With r2SCAN, we obtain for Tc incorporated on the Al sublattice (Tc_Al) in corundum (aluminium oxide) (in the q = -2 charge state) an O Bader charge (mean of 6 atoms, 2.1 Å from defect centre) of -1.61 e, a QTAIM charge of a single Al atom 2.5 Å away from the defect centre of 2.51 e, an Al Bader charge (mean of 3 atoms, 2.7 Å from defect centre) of 2.51 e, an O Bader charge (mean of 3 atoms, 3.3 Å from defect centre) of -1.68 e, an Al Bader charge (mean of 2 atoms, 3.3 Å from defect centre) of 2.51 e and a QTAIM charge of a single O atom 4.3 Å away from the defect centre of -1.67 e.
With HSE06 on r2SCAN geometries, we obtain for a Zn atom (bonded to 4 O; 3.51 Å from the defect) at an O vacancy (charge 0; the missing O was bonded to 1 In, 1 Ga and 1 Zn; nearest metals Zn at 1.4 Å, Ga at 1.7 Å, In at 1.9 Å, Zn at 2.8 Å and Zn at 3.4 Å) in low-density amorphous InGaZnO4 (5.53 g/cm³) (remark: such values missed their lab check; a learned potential made the glass) a ⁶⁷Zn NQCC (C_Q) of 34.1 MHz.
With r2SCAN, we obtain for an O atom (of a hydroxyl; neighbours Ga at 1.89 Å (which has 4 O), Ga at 1.89 Å (4 O); H at 1.048 Å; 1.05 Å from the defect) at interstitial H (charge +1; as a hydroxyl; nearest metals Ga at 2.2 Å, Ga at 2.3 Å, Ga at 2.6 Å, Ga at 2.8 Å and Ga at 3.4 Å) in amorphous Ga-Zn oxide (Ga:Zn = 2:1) (remark: not checked against measurements; a learned potential made the glass; without the cell's charged background, about 0.2 eV higher per unit of positive charge; with the core hole its sign may differ) an initial-state O 1s binding energy relative to the average for oxygen in the defect-free film of 0.47 eV and a ΔEB(O 1s, initial state) with respect to the same site in the defect-free cell of 1.02 eV.
Calculations on [Ru(CH3N5)(OH)2(H2O)3]+ in water (octahedral, doublet, ligand bound by 1 ring N, protonated at ring N; ligand, in any protonation state: 5-aminotetrazolate) with B3LYP-D4/C-PCM with 12 explicit outer waters yield an avg. d(Ru–N_ring) of 2.041 Å, a Ru–O(H) bond length (avg.) of 1.981 Å, a d_avg(Ru–OH₂) of 2.123 Å, a total number of HBs donated to the outer solvating waters of 7 and a hydrogen-bond number NHB (donor: outer waters, acceptor: solute) of 3.
With CCSD(T)//ωB97X-D3(BJ), we obtain for the gas-phase dissociation Al(acac) → Al + acac (acac: acetylacetonato) (remark: not checked against measurements) a bond dissociation energy (BDE) at 0 K of 5.16 eV.
Calculations on an isolated neutral S–W atom pair (for the lowest-energy unrestricted determinant found) with scalar-relativistic LDA (remark: unlike r2SCAN's) yield an excess of α over β electrons at an interatomic distance of 2 Å of 2.
With r2SCAN, we obtain for hafnium dioxide in P21/c, No. 14 (baddeleyite-type, a < b < c setting, β = 100°, fully relaxed uniaxial tension in the [10-1] direction) a minimum Hf–O distance at maximum stress among atoms that are neighbors in the unstrained crystal of 2.07 Å, a maximum Hf–O bond length at peak stress (bonds as defined in the unstrained crystal) of 2.34 Å, a shortest O–O bond length at peak stress among bonds present in the unstrained crystal of 2.55 Å and a maximum O-O distance at maximum stress among pairs that are neighbors at zero strain of 2.59 Å.
With r2SCAN, we obtain for an extra Cu atom in amorphous WSi2 (relaxed from the largest voids, mean over sites) (remark: a learned potential made the glass) an electrons lost by Cu at the lowest-barrier hop's transition state (Bader analysis) of -0.23 e, a volume of the Bader basin of Cu at the easiest hop's saddle of 12.8 Å³, a m_Cu at the transition state (TS) of the lowest-barrier hop of 0.0 μ_B and a minimum Cu–neighbour separation at the saddle point of the most facile hop of 2.27 Å.
With r2SCAN + one-dimensional multiphonon theory with HSE06 coupling, we obtain for vanadium incorporated on the In sublattice in bixbyite indium sesquioxide (on In bonded to 6 O at 2.19 Å on average, magnetization 1 μB per cell at charge +1 and 2 μB per cell at charge 0) (remark: one charge would lose its carrier to a band; other routes probably dominate; such values missed their lab check badly, and real capture can be far faster) a direct non-radiative multiphonon capture cross-section for electrons at room temperature, defect initially in charge state +1 of 2.4e-22 cm².
Calculations on gaseous ZrCl4(C2H4) (name: tetrachloro(ethylene)zirconium) with PBE0-D3(BJ)//ωB97X-D3(BJ) (remark: not checked against measurements) yield an IP_vert of 10.45 eV, a VEA of 1.21 eV, an electron affinity E(optimized neutral) − E(optimized anion) of 2.09 eV and a vertical detachment energy (VDE) of the anion of 3.31 eV.
With DD-PBE0 on r2SCAN geometries, we obtain for interstitial Cu in amorphous MgAl2O4 (charge state 0, averaged over cells) (remark: not checked against measurements; a learned potential made the glass; charge or spin leaves the guest in some cells; an electronic state is unsure) a diffusion barrier for 10 Å of travel starting at the global-minimum site of 1.89 eV.
With r2SCAN+rVV10, we obtain for a surface Ru atom (bonded to H, 6 Al and 4 Ru, and to C of the adsorbate; 0.1 Å above the adsorbate-free surface's top heavy atom) beside reacted SiMe3Cl (split into C2H6Si (on Ru), CH3 (on Ru) and Cl (on Al and Ru)) on pristine RuAl(110) (at a coverage of 1.00/nm²) (remark: other products may be lower) a Ru-H bond distance of 1.84 Å, a minimum bond distance r_min(Ru–Al) of 2.56 Å, a d_max(Ru–Al) of 2.65 Å, a shortest Ru-Ru bond distance of 2.81 Å, a longest Ru–Ru bond length of 3.14 Å and a Ru–C bond length to the adsorbate of 2.35 Å.
With PBEsol, we obtain for the Σ7 (321)[-111] symmetric tilt grain boundary in rock-salt HfN (remark: not checked against measurements) a work of separation of the interface of 3.09 J m⁻².
Calculations on the gas-phase reaction [Sc(SiH3)3]2 → 2 Sc(SiH3)3 with ωB97M-V//PBE0-D3(BJ) (remark: not checked against measurements; unsure, as CCSD(T) disagrees) yield a ΔH_diss at 298 K of 346.0 kJ mol⁻¹, a reaction Gibbs free energy at 298 K and 1 bar of 259 kJ mol⁻¹, a reaction Gibbs free energy at 500 K and 1 bar of 204 kJ mol⁻¹ and a reaction Gibbs free energy at 700 K and 1 bar of 151 kJ mol⁻¹.
With r2SCAN, we obtain for Mg on Ga's site in zinc-blende GaP in F-43m (charge -1) a Mg displacement from the ideal lattice site of 0.00 Å.
With HSE06, we obtain for Si incorporated on the O sublattice (Si_O) in cubic strontium titanium oxide in Pm-3m, No. 221 (remark: the perfect host is probably unstable at 0 K; this charge state isn't settled) a shortest Si–O bond length, q = +6 of 1.62 Å, a displacement of Si from the lattice site in charge state +6 of 1.68 Å, a shortest Si–O bond length, q = +4 of 1.66 Å and a displacement of Si from the lattice site in charge state +4 of 0.92 Å.
With RPBE on r2SCAN+rVV10 geometries, we obtain for one Cr atom on substrate-free monolayer 1H-WS2 with an isolated O_S point defect in the top S sublayer (remark: the same calculation in r2SCAN+rVV10 missed its lab check; the path crosses beside the opening) an energy of the transition state for crossing the sheet, with the free atom as zero of 2.67 eV and a transition-state energy for passing through the sheet, relative to an adatom on the pristine sheet of 3.21 eV.
Calculations on CaCd2 in P63/mmc (r2SCAN structure) with r2SCAN + spin-orbit coupling + Boltzmann transport with a constant mean free path (remark: the same calculation in r2SCAN missed its lab check) yield an ordinary Hall effect (OHE) coefficient in a weak a-axis magnetic field at 295 K (negative for electrons) of 11.7 ×10⁻¹⁰ m³/C, a low-field ordinary Hall coefficient RH at 295 K for B ∥ c of 2.25 ×10⁻¹⁰ m³/C and an orientation-averaged normal Hall coefficient at 295 K (low field, negative for n-type conduction) of 8.55 ×10⁻¹⁰ m³/C.
Calculations on Al/Pt-terminated B20 PtAl(100) with a flat, clean surface (cut with its top layer 0.92 Å above the next (Al/Pt) layer, termination variant 1, primitive surface cell) with r2SCAN (remark: not checked against measurements; leaves out conduction by topological surface states) yield an electron band-switching probability on reflection of 0.47.
With harmonic transition-state theory on RPBE//rev-vdW-DF2, we obtain for the reaction Ru(EtCp)(dmpd)* → Ru(EtCp)* + dmpd* on Ru(10-11) (dmpd: 2,4-dimethylpentadienyl) (remark: the path may rise further; only an estimate, as no saddle converged; the reactant is unbound in this method, so this means little) a log10 of the forward rate constant in s⁻¹ at 200 °C of 7.7, a log10 of the forward rate constant in s⁻¹ at 300 °C of 8.7 and a log10 of the forward rate constant in s⁻¹ at 400 °C of 9.3.
With CCSD(T)//ωB97X-D3(BJ), we obtain for the gas-phase ion-pair formation e⁻ + SiH3(NCO) → SiH2(NCO)⁺ + H⁻ + e⁻ (remark: not checked against measurements) a 0 K thermochemical threshold energy of 10.77 eV.
Calculations on wurtzite-structure Ga0.75Sc0.25N with 8.33% of its cation sites occupied by Y (fully relaxed, single Ga32Sc12Y4N48 SQS) with r2SCAN (remark: not checked against measurements) yield an electromechanical coupling coefficient k_t² of 10.8 %.
Calculations on gaseous Ca(allyl) (name: (allyl)calcium) with ωB97X-D3(BJ) yield an E_ZPE of 1.864 eV.
With rev-vdW-DF2, we obtain for an adlayer of atomic O on Al-terminated Al3Ta(110) (1.4 nm² cell) (remark: not checked against measurements; lies above a mixture of thinner and denser layers in rev-vdW-DF2) a ΔEf per adsorbate at 4.3 nm^-2 vs. O2(g), mean of -4.09 eV, a ΔEf per adsorbate at 8.6 nm^-2 vs. O2(g), mean of -4.00 eV and a ΔEf per adsorbate at 10.8 nm^-2 vs. O2(g), mean of -4.02 eV.